Formula, Case, Method, Remark, Lowest principal static dielectric constant, Intermediate principal value of the static permittivity tensor, ε_static (largest eigenvalue)
rutile TiO2 with 1 Ti replaced by Zr in a supercell of 8 formula units, "(101) film clamped to the lattice of MoO2, space group P1, the ideal rutile cell's axes, single domain at 0 K and fixed strain", r2SCAN+rVV10 with PBEsol's Born charges and ε∞, "this method missed its lab check; for one orientation of the dopants; the cell is polar, so this may be a frozen ferroelectric's response; undoped rutile TiO2 comes out much too soft", 89.3, 161, 202